Calculated properties

crystal  space group  case  measured  theory  formation energy [eV/atom]
Cu3AsSe2S2  C2  -  -  DFT-r2SCAN  -0.23
CaGa2I6  R3  -  -  r2SCAN+rVV10  -0.97
Rh2TeO6  Pnnm  -  -  r2SCAN+U  -1.09
CsMgP  P4/nmm  -  -  r2SCAN+rVV10  -0.81
UIr3B2  P6/mmm  -  -  DFT-r2SCAN  -0.61
Sr2NbO4  I4/mmm  -  -  r2SCAN+rVV10  -3.10
GeAsTe3  P21/m  -  -  r2SCAN+rVV10  0.02
Ga2Hf5N3  R-3m  -  -  DFT-r2SCAN  -1.37
Li4Sr3Si2N6  C2/m  -  -  DFT-r2SCAN  -1.07
TiIrSi  Pnma  -  -  DFT-r2SCAN  -1.07
Pr3Sn5  Cmcm  -  -  DFT-r2SCAN  -0.73
YHf2N3  P-3m1  -  -  DFT-r2SCAN  -1.97
Mg3Fe4V6O24  P-1  -  -  r2SCANh  -2.45
Ba2S  P4/nmm  -  -  DFT-r2SCAN  -1.56
CoRu8  I4/mmm  -  -  DFT-r2SCAN  0.16
TmBi2O4Cl  P4/mmm  -  -  r2SCAN+rVV10  -2.34
anti-K2NiF4-type Ca4As2O  -  -  -  r2SCAN+rVV10  -1.98
ZrMn6Ge6  P6/mmm  -  -  DFT-r2SCAN  -0.28
Ta2C  Pbcn  -  Ta2C (P-3m1): formation enthalpy = -47.2 kcal/mol (298 K)  DFT-r2SCAN  -0.65
Ta4C3  R3m  -  -  DFT-r2SCAN  -0.65
Ca3Si2O7  Ima2  -  Ca3Si2O7 (P21/c): formation enthalpy = -3928 kJ/mol, or -3.3922 eV/atom (298 K)  DFT-r2SCAN  -3.31
Ag2CdSiSe4  I-42m  -  -  r2SCANh  -0.48
BaCo2Si2  I4/mmm  -  -  DFT-r2SCAN  -0.39
CuGaSnS4  I-4  -  -  DFT-HSE06  -0.58
InAl3N4  Cm  -  -  DFT-HSE06  -1.03
Ba2CaO3  P-3m1  -  -  DFT-r2SCAN  -2.82
Mg2GeO4  Imma  -  -  DFT-r2SCAN  -2.56
MnFeGa2  Fm-3m  ISPIN = 1  -  DFT-r2SCAN  0.32
CsCd4As3  P4/mmm  -  -  DFT-r2SCAN  -0.37
Ga2SeS  P3m1  -  -  vdW-DF-cx  -0.42
PdZnIn  Cmcm  -  -  r2SCAN+rVV10  -0.45
ScHf2N3  P-3m1  -  -  DFT-r2SCAN  -2.06